crystal  symmetry  system  theory  remark  result
MnFe2Co2 (0 0 1) surface  C2/m, no. 12  9.1 Å thick film  PBE  -  net spin moment 2.32 μB per atom
MgZnO2 (11-20) surface  R-3m, no. 166  6.1 Å thick film  MACE-MPA-0 (machine-learned potential)  -  surface energy γ 1.66 J m-2
cubic BaPtAs  -  neutral As on the Pt site (As_Pt), 24-site supercell, all Δμ = 0 relative to the elemental phases  PBEsol  -  E_form 1.29 eV
TaNbC  P3m1, no. 156  -  PBE  doubtful  mean carrier speed at the Fermi energy 3.245 10⁵ m/s
Ca3PbF8  Cmmm, no. 65  Cl replacing F (Cl_F) (next to 3 Ca, 6 F and 1 Pb), 1 in every 16 substituted  PBE  -  lattice parameter a 8.231 Å; b lattice parameter 11.63 Å; length of lattice vector c 4.010 Å; average distance from the dopant site to its 10 nearest neighbors 2.909 Å; relative variation of the volume per atom 6.765 %
CsRbIn2Br3F3  R3m, no. 160  -  PBEsol  doubtful: the cell and its end members may not have kept one structure  mixing energy relative to Cs2In2Br3F3 and Rb2In2Br3F3 in the R3m structure 3.591 meV atom⁻¹
SnGe  P4/nmm, no. 129  B replacing Ge (B_Ge), 1 in every 16 substituted  PBE  -  DOS near E_F (about ±0.4 eV) 0.522 states/eV per atom
W2Mo3  C2/m  (100) surface, 6.4 Å film  PET-OMat-S (machine-learned potential)  -  surface energy γ 3.04 J m-2